Computed values

Q: What does r²SCAN+rVV10 give for the band of the antisymmetric C-H stretch of CH3 bonded to Si (6 modes per cell) at the reacting site after the step O-H* + SiMe3(NMe2) → O-SiMe3* + HNMe2 on (111) face of silicon with one OH grafted onto each outermost silicon atom (1.2 nm² supercell) (remark: not checked against measurements; an idealized termination; the product may have lower forms)?
A: The IR band intensity per simulation cell (electric field along the surface normal) is 15 km/mol.